At the r²SCAN level, intermetallic CaSc₄ in I4/mmm shows a minimum Sc–Sc interatomic distance of 3.18 Å and a minimum Ca–Ca interatomic distance of 3.46 Å.
According to r²SCAN+rVV10, the lithium cerium actinium telluride Li₂CeAcTe₄ in P2/m has a formation energy per atom of -1.54 eV per atom.
At the r²SCAN+rVV10 level, C₂₂H₄₀N₁₄S₄ in P1̄ shows an average volume per atom of 9.5 Å³ per atom.
According to r²SCAN+rVV10, Rb₅As₂I₂ in Cmce has an I 5p PDOS per atom integrated over occupied states of 5.7 and a DOS-weighted average of E − E_F over occupied I 5p states of -3.86 eV.
At the r²SCAN+rVV10 level, BaBi2Se4 in Cmcm shows an energy offset between the first and second valence bands of 0.08 eV.
At the GW (G0W0@r²SCAN) level, the titanium vanadium oxide TiVO₄ in C2/m shows a calculated band gap E_g of 1.58 eV.
According to r²SCAN shifted to the HSE06 gap, La2OS2 in P21/c has a refractive index n at 33° from [100] (λ = 589 nm) of 2.43, an index of refraction along b at a wavelength of 589 nm of 2.48 and a refractive index n for 589 nm light polarised at 25° to the c axis of 2.49.
At the r²SCAN+rVV10 level, C₃H₇NO₇Zn in P2₁2₁2₁ shows a density-of-states mass of conduction electrons of 7.4 m_0, a N_C (300 K) of 5.1e+20 cm⁻³, an energy separation between the two lowest conduction bands of 0.00 eV, a m_h* of 3.8 m_0, a hole density-of-states effective mass of 5.6 m_0 and a valence band effective density of states N_v at 300 K of 3.3e+20 cm⁻³.
At the r²SCAN level, intermetallic Sc₂IrPt₃Sn₄ in P4̄m2 shows an average imaginary part of the interband relative permittivity (800–2500 nm) of 27.
According to r²SCAN+rVV10, the yttrium gold sulfide YAuS₂ in R3̄m has an ab-plane effective electron mass of 0.59 m_0 and an electron effective mass along c of 0.66 m_0.
According to HSE, C₈H₇NS in P2₁ has a calculated direct gap E_g^dir of 4.59 eV and a calculated band gap in the presence of spin-orbit coupling of 4.49 eV.
At the r²SCAN level, the yttrium cobalt boride YCo₂B₂ in I4/mmm shows an Y 4d PDOS per atom integrated over occupied states of 2.0, a DOS-weighted average of E − E_F over occupied Y 4d states of -3.23 eV, a Co 3d PDOS per atom integrated over occupied states of 7.8, a DOS-weighted average of E − E_F over occupied Co 3d states of -2.41 eV, a B 2p PDOS per atom integrated over occupied states of 2.6 and a DOS-weighted average of E − E_F over occupied B 2p states of -3.54 eV.